Simulation summary

| compound | space group | functional | result |
|---|---|---|---|
| Sc3Te | Pnma | r²SCAN | formation energy -0.65 eV/atom |
| Na6O6Pu | R-3 | r2SCAN+U | volume 13.8 Å³/atom |
| CaMgSr5 | P4/mmm | r²SCAN | states at the Fermi level per eV per atom of its element (Sr 4d) 0.66; states at the Fermi level per eV per atom of its element (Ca 3d) 0.32 |
| BaHfS3 | R-3c | r²SCAN | distance to the next valence band 0.06 eV |
| W5Si3-type Cr5Si3 | - | r²SCAN | interband ε2 (3 eV) 17; interband ε2 (5 eV) 9.3 |
| Ce2NpS6Tl2 | C2/m | r2SCAN+rVV10 shifted to the HSE06 gap | refractive index at 589 nm (perpendicular to the ab plane) 2.45; refractive index at 589 nm (along a) 3.97; refractive index at 589 nm (along b) 3.98 |
| H4PtRb2 | P42/mnm | r²SCAN | distance to the next valence band 0.00 eV |
| AuBaGdS3 | Cmcm | HSE | calculated least direct gap 2.65 eV; calculated band gap with spin-orbit coupling 2.44 eV |
| ScSe2Y | R-3m | r²SCAN | plasma frequency 5.72 eV; rms Fermi velocity 7.06 ×10⁵ m/s; resistivity times mean free path 11.1 ×10⁻¹⁶ Ω m²; lowest plasma frequency 5.69 eV; highest plasma frequency 5.78 eV; resistivity times mean free path along best axis 11.0 ×10⁻¹⁶ Ω m² |
| FeTiV2 | Immm | r²SCAN | absorption of a small sphere in water (400 to 700 nm) 9.1 μm²/μm³; absorption of a small sphere in water (700 to 1350 nm) 3.0 μm²/μm³ |
| Al9B2CrO18 | P1 | r2SCAN+U | elastic constant (C11) 339 GPa; elastic constant (C12) 132 GPa; elastic constant (C13) 111 GPa; elastic constant (C22) 262 GPa; elastic constant (C23) 124 GPa; elastic constant (C33) 237 GPa |
| Na2Y2NpSe6 | C2/m | r2SCAN+rVV10 | electron density of states mass 7.2 m_e; effective density of conduction states at 300 K 4.8e+20 per cm³; distance to the next conduction band of its spin 0.00 eV; hole mass 7.5 m_e; hole density of states mass 10 m_e; effective density of valence states at 300 K 8.2e+20 per cm³ |